[r2SCAN+rVV10 shifted to the HSE06 gap] AgGaTeSe (I212121): refractive index at 589 nm (along a) = 3.25, refractive index at 589 nm (along b) = 3.29, refractive index at 589 nm (along c) = 3.20
[r²SCAN] pentaniobium trisilicide (I4/mcm, no. 140): colour CIELAB (L*) = 78, colour CIELAB (a*) = 1, colour CIELAB (b*) = 2, colour CIELAB (C*) = 2
[r²SCAN] NiPd2Cu3 intermetallic (P4/mmm, no. 123): volume = 12 Å³ per atom
[r²SCAN] Mg2CuGa2 intermetallic (C2/m, no. 12): wavelength (dip in reflectance) = 580 nm, reflectance (dip in reflectance) = 56 %
[r2SCAN+rVV10] Rb2GeCl6 (Fm-3m, no. 225): formation energy = -1.7 eV per atom
[r²SCAN] Li4MgGe2S7 (Cc, no. 9): formation energy = -1.1 eV per atom
[r²SCAN] TiCoRuZn intermetallic (F-43m, no. 216): volume = 13 Å³ per atom
[r2SCAN+rVV10] zinc indium sulfide (R3m, no. 160): band centre from the valence band top (filled shells, S 3p) = -3.16 eV
[r2SCAN+U] Ce4Pu3O12 (cerium plutonium oxide) (P-1, no. 2): formation energy = -3.7 eV per atom
[r²SCAN] YHfN2 (yttrium hafnium nitride) (R-3m, no. 166): field gradient Vzz (N) = -0.16 ×10²¹ V/m², field gradient's asymmetry (N) = 0.00, quadrupole coupling size (N) = 0.081 MHz, highest NQR line (N) = 0.061 MHz
[r²SCAN] TiFePd4 intermetallic (Cmmm, no. 65): absorption of a small sphere in water (400 to 700 nm) = 10 μm²/μm³, absorption of a small sphere in water (700 to 1350 nm) = 4.3 μm²/μm³
[r²SCAN] LiRuGa2 intermetallic (Fm-3m, no. 225): mean Bader basin volume (Li) = 3.0 Å³, mean Bader basin volume (Ru) = 20.6 Å³, mean Bader basin volume (Ga) = 15.2 Å³